Calculations on a pair made of a Zr-on-Al substitution and a S-on-N substitution in 2H-AlN (charge -1, spin 1/2, about C1 symmetry, nucleus: Al with 3 N at 1.85 to 1.87 Å and 1 S at 2.18 Å, 3.76 Å from the atom with the most spin) with HSE06 hybrid DFT (remark: the ground state is unsure; the isotropic part lacks core polarization) yield an isotropic hyperfine parameter a for ²⁷Al of 33.7 MHz and a b(²⁷Al) = (A_∥ − A_iso)/2 of 2.45 MHz.
With PBEsol on HSE06 geometries, we obtain for Ge on Al's site next to Hf on Al's site in α-Al2O3 (R-3c) (charge +1, spin 1/2, about C3 symmetry, nucleus: Al with 6 O at 1.83 to 1.98 Å, 3.4 Å from the atom with the most spin, mean of 3 alike) (remark: this charge is never the stable one; the isotropic part lacks core polarization) an isotropic hyperfine parameter a for ²⁷Al of 6.50 MHz and a b(²⁷Al) = (A_∥ − A_iso)/2 of 0.72 MHz.